{"formula": "VNi4Al", "sg": "C2/m", "xc": "PBEsol", "remark": "doubtful: it relaxed to a cell whose proportions differ from the given one's by over 8%", "ΘD (elastic) [K]": 494.1}
{"formula": "Au2Ag7PdSn2", "sg": "Cm", "xc": "MACE-MPA-0 (machine-learned potential)", "ΘD (elastic) [K]": 168.0}